the GeSiO4(110) surface [I41md] (8.7 Å thin film) was studied in optB88-vdW (remark: doubtful: it includes the strain energy of another functional's geometry), where its surface energy σ equals 1.23 J m⁻².
Within GGA-PBE, the point defect Ta(Mo) in 2H-molybdenum diselenide (+3.6% (0001) epitaxial strain, dopant fraction 1/8) is found to have a calculated maximum gap around the Fermi energy of 0.438 eV and a calculated gap between the highest occupied and lowest unoccupied levels of 0.000 eV. In experiments on MoSe2 (P63/mmc), the band gap is 1.1 eV (n-type).